Simulation summary

When a neutral indium vacancy defect in tetragonal Y₅Ag₂In (I4/mcm, no. 140) (32-atom simulation cell) is calculated with BEEF-vdW, the DOS near E_F (about ±0.4 eV) is 1.274 states/eV per atom.
We ran HSE06 hybrid DFT on a (010) slab of orthorhombic ReFeP (Pnma, no. 62) (thickness t = 3.7 Å) and found that its DOS near E_F (about ±0.2 eV) is 0.289 states/eV per atom, its spin polarization ratio near the Fermi energy is 7.76 % and its maximum local spin moment is 3.240 Bohr magnetons.
When a (100) slab of tetragonal Na₂PdH₄ (I4/mmm, no. 139) (thickness t = 13.1 Å) is calculated with MACE-MPA-0 (machine-learned potential), the E_surf is 0.42 J m-2.
We ran DFT (PBEsol) on a neutral iron vacancy defect (site 1 of 4) in trigonal Ti₃Fe₈Al (P3m1, no. 156) (36-atom simulation cell) and found that its DOS near E_F (about ±0.4 eV) is 1.100 states/eV per atom, its spin polarization ratio near the Fermi energy is -3.99 %, its M_tot per cell is 20.65 Bohr magnetons and its maximum local spin moment is 1.410 Bohr magnetons.
When Fe3Pb2Ge (P-6m2) is calculated with DFT (PBEsol), the magnetization M is 1.00 μB per atom.
When the (11-20) surface of Mg2STe (R3m) (6.4 Å film) is calculated with mTASK, the electron affinity χ is 1.55 eV.
When SrCaAg2 (Pmma) is calculated with r2SCAN+D4+SOC, the DOS near E_F (about ±0.4 eV) is 0.544 states/eV per atom.
We ran r2SCAN meta-GGA on a (110) slab of Heusler TiFe₂Ga (thickness t = 6.1 Å) (remark: doubtful) and found that its calculated band gap is 0.00 eV.